formula; symmetry; functional; Fröhlich coupling constant α for electrons; electron polaron binding energy [meV]; electron polaron mass [m_e]; Fröhlich polaron coupling constant for holes; hole-polaron binding energy E_b [meV]; polaron-renormalized hole effective mass [m_e]
Tm2MgSe4; Fd-3m; r2SCAN+rVV10 and r2SCAN; 1.30; 37; 0.47; 1.92; 56; 1.4